## (11$\bar{2}$0) L11 PtPd surface, 6.9-Å-thick slab
revPBE results
vacuum work function: 4.73 eV

## (0 1 0) orthorhombic In$_{2}$GaSb$_{3}$ surface (space group #44), 13.5-Å-thick slab
r2SCAN meta-GGA results
electron affinity: 4.11 eV

## BiSbTe$_{3}$, two-dimensional (2D) nanosheet
HSEsol results
calculated width of the largest electronic gap close to E$_{F}$: 1.119 eV
calculated gap between the highest occupied and lowest unoccupied levels: 1.119 eV

## (1 1 0) cubic GaP surface, 11.7-Å-thick slab
revPBE results
calculated E$_{gap}$: 1.26 eV
experiment: bulk GaP (sphalerite, F-43m): band gap = 2.24 eV (298 K)

## cubic AlAs
PBE+D3(BJ) results
calculated E$_{gap}$: 1.44 eV
experiment: band gap = 2.23 eV (sphalerite, 298 K)

## CrCo (space group P4/mmm)
DFT (PBEsol) results
calculated E$_{gap}$: 0.00 eV

## cubic Cs$_{2}$SiF$_{6}$ (space group #225)
r2SCAN meta-GGA results
calculated E$_{gap}$: 8.09 eV

## ordered In$_{0.25}$Ga$_{0.75}$Se, indium-site mercury (Hg$_{In}$) in a sheet, 1 of 4 replaced
PBEsol+D3 results
remark: doubtful: it includes the strain energy of another functional's geometry
ΔE$_{sub}$: 1.32 eV

## Sr2TiNbO6 (space group P4/mmm)
DFT (PBEsol) results
average volume per atom: 12.4 Å^3/atom

## (0 0 1) cubic V$_{4}$GaS$_{8}$ surface (space group #216), 9.8-Å-thick slab
DFT (PBE) results
nearest-neighbor distance averaged over all atoms: 2.303 angstrom
height difference between the highest and lowest nuclei in the film: 7.679 angstrom
shortest interatomic distance: 2.222 angstrom

## orthorhombic Mg$_{2}$InSn (space group #65), magnesium-site lead (Pb$_{Mg}$), doped with 12.5% lead
DFT (PBE) results
lattice parameter along the a axis: 6.626 angstrom
b: 8.845 angstrom
c-axis length: 3.383 angstrom
average nearest-neighbor distance at the 12-coordinate dopant site: 3.333 angstrom
relative change in volume per atom: 3.598 %

## (11$\bar{2}$0) rhombohedral La$_{2}$GaAlO$_{6}$ surface (space group #148), 5.4-Å-thick slab
PBE+D3(BJ) results
ionization potential (IP): 5.86 eV

## (11$\bar{2}$0) trigonal AlBN$_{2}$ surface (space group #156), 7.1-Å-thick slab
DFT-LDA results
remark: doubtful: it includes the strain energy of another functional's geometry
surface energy per unit area: 1.34 J/m2

## TaN, thin film exposing the (10$\bar{1}$0) face, thickness t ≈ 8 Å
DFT (PBEsol) results
calculated E$_{gap}$: 0.00 eV

## Mg2Sn (space group P-62m), neutral Mg vacancy (next to 8 Mg and 4 Sn), 36-atom cell, Sn-rich
MACE-MPA-0 (machine-learned potential) results
energy of formation: 0.38 eV

## chalcopyrite AgGaSe2 (space group I-42d), (110) surface, 6.3 Å film
HSE06 hybrid DFT results
electron affinity: 4.22 eV